First-principles data

1. TiZr2Al (I4/mmm), on the lattice of ScZr2Al: HISS+SOC calculated band gap 0.00 eV
2. HfPdCuSi2 (I-4m2): optB88-vdW density of states within about 0.2 eV of the Fermi level 0.271 states/eV per atom
3. Cs2SrMnI5Br (I4mm): DFT-LDA hole mass (harmonic mean over directions) 0.774 m_e, largest spin moment on one atom 4.301 μB
4. VSnS2Se2 (P-3m1): PBEsol+SOC net magnetic moment 0.17 μB/atom
5. Au2Sn (I4/mcm): GGA-PBEsol (remark: doubtful) density of states within about 0.2 eV of the Fermi level 0.322 states/eV per atom
6. BaCaZn (P4/nmm): PET-OMAD-S (machine-learned potential) (remark: without LO-TO splitting) highest zone-center phonon frequency 163 cm-1
7. TaRuAgCu (Pmmm): HSE volume 14.9 Å³/atom
8. TiV2SnS8 (P2/m): rVV10 density of states within about 0.4 eV of the Fermi level 0.542 states/eV per atom, spin polarisation near the Fermi level 62.66 %, shear modulus (Hill average) 24.16 GPa, Young's modulus (Hill average) 60.98 GPa, largest spin moment on one atom 1.050 μB, Poisson's ratio (Hill average) 0.262